DFT results

Crystal, Case, Functional, Remark, Result
parallel bilayer of GaS on H-MoTe2 in AbA CaaC stacking, "stacking listed bottom to top, anions in uppercase, layers strained to a common in-plane lattice constant", LDA, not checked against measurements, "energy relative to AbA BccB stacking 16.55 meV per unit cell; perpendicular distance between facing atomic planes of neighbouring layers 3.260 Å; Δφ (electrostatic potential in vacuum, above minus below) 41.7 mV; interlayer shear phonon frequency with the layers treated as rigid 14.3 cm-1; interlayer breathing frequency ωLB in the rigid-layer model 26.0 cm-1"
parallel bilayer of GaSe-type AlS on H-MoTe2 in AbA AbbA stacking, "stacking listed bottom to top, anions in uppercase, layers strained to a common in-plane lattice constant", LDA, not checked against measurements, "energy relative to AbA BccB stacking 62.33 meV per unit cell; perpendicular distance between facing atomic planes of neighbouring layers 3.940 Å; Δφ (electrostatic potential in vacuum, above minus below) 9.0 mV"